When interstitial H (charge 0; as H on metal; nearest metals Zn at 1.7 Å, In at 2.1 Å, Ga at 2.7 Å, Zn at 2.8 Å and Ga at 3.0 Å) in non-crystalline InGaZnO$_{4}$ formed by cooling at 270 kelvin per picosecond is calculated with HSE06 on r²SCAN geometries (remark: not checked against measurements; a learned potential made the glass; the structure isn't a minimum in HSE06; this form is never the stable one in HSE06), the standard deviation σ of the entire In, Ga and H hyperfine pattern in ESR is 34.5 mT, the standard deviation σ of the entire In, Ga and H hyperfine pattern in ESR after removing the nucleus with the largest contribution is 15.6 mT and the fractional spin participation ratio in a supercell of approximately 170 atoms is 0.038.
We ran DFT (r2SCAN) on an O vacancy holding one H (charge 0; as H on metal; the missing O was bonded to 4 Zn; nearest metals Zn at 1.7 Å, Zn at 1.8 Å, Zn at 2.3 Å, Zn at 3.2 Å and Zn at 3.4 Å) in indium zinc oxide (amorphous, 1 In per 2 Zn) (remark: not checked against measurements; a learned potential made the glass; this form is never the stable one in HSE06) and found that its standard deviation σ of the entire In, Ga and H hyperfine pattern in ESR is 548.3 mT, its standard deviation σ of the entire In, Ga and H hyperfine pattern in ESR after removing the nucleus with the largest contribution is 5.0 mT and its fractional spin participation ratio in a supercell of approximately 160 atoms is 0.042.